ZnAl2SnO6 (space group R3) (R3 order with 23% unlike pairs) was studied in rigid-ion Morse (force field), where its ΔE relative to the R3 ordered structure (100% unlike pairs) equals 35.66 meV/atom.
Within MACE-MPA-0 (machine-learned potential), Cr2Pd3Pt3 (space group Fmmm) (remark: not the ground state) is found to have a Hill-averaged shear modulus G_H of 90.49 GPa, a VRH-averaged elastic modulus E of 236.1 GPa, a Γ-point frequency of the computational cell's topmost phonon branch of 230.9 cm-1, a Poisson's ratio (Voigt–Reuss–Hill average) of 0.305, a longitudinal wave speed c_L in a polycrystal of 4.818 km/s and an aggregate shear-wave velocity V_S of 2.553 km/s.
FeIr3 (space group Pm-3m) was studied in PET-OMat-S (machine-learned potential) (remark: not the ground state), where its Hill-averaged shear modulus G_H equals 160.0 GPa, its VRH-averaged elastic modulus E equals 354.1 GPa, its elastic tensor component C11 equals 300.7 GPa, its elastic tensor component C12 equals 74.70 GPa, its elastic tensor component C44 equals 201.9 GPa and its Poisson's ratio (Voigt–Reuss–Hill average) equals 0.107.
Within r²SCAN, SrCrO4 (space group Pnma) is found to have an electron effective mass of 4.51 m₀.
Within PBEsol+DMFT, Ir2PtMn (space group Pmmm) is found to have a largest screened d-shell local moment in the paramagnetic phase of 2.297 μ_B and a highest instantaneous on-site magnetic moment of the d electrons of 2.889 μ_B.
Within r²SCAN, SrPbSnO4 (space group Cmcm) (remark: doubtful) is found to have a reciprocal of the direction-averaged inverse hole effective mass of 1.174 m₀.
Ba4AsTe2I (space group I4/mmm) (on the lattice of Ba4SbTe2I) was studied in LAK, where its reciprocal of the direction-averaged inverse hole effective mass equals 0.643 m₀.
Within r²SCAN, Rb4TaNb3N8 (space group P-4) (in the K4TaNb3N8 lattice) is found to have a calculated direct band gap of 2.670 eV.
Within HSE, ordered NbSn1.5Ge0.5 (space group Fdd2) (-1.2% axial strain in the [001] direction) is found to have a density of states within about 0.4 eV of the Fermi energy of 0.404 states/eV per atom.
Within HSE, RuBi2 (space group Pnnm) is found to have a Debye temperature (elastic) of 278.6 K.
Within r²SCAN, Sc2Ge2O7 (space group C2/m) (pressure: 9 GPa) is found to have a Hill-averaged shear modulus G_H of 59.06 GPa, a VRH-averaged elastic modulus E of 159.1 GPa, a Poisson's ratio (Voigt–Reuss–Hill average) of 0.347, a longitudinal wave speed c_L in a polycrystal of 7.546 km/s and an aggregate shear-wave velocity V_S of 3.656 km/s.
Ni3CuAl2 (space group P3m1) (-2.4% biaxial strain in the (11-20) plane) was studied in MS-PBEl, where its density of states within about 0.2 eV of the Fermi energy equals 0.641 states/eV per atom.